triclinic In4SiGe3O14 in #1 was studied in PBEsol, where its mean high-frequency relative permittivity equals 3.921 and its directionally averaged long-wavelength refractive index equals 1.980.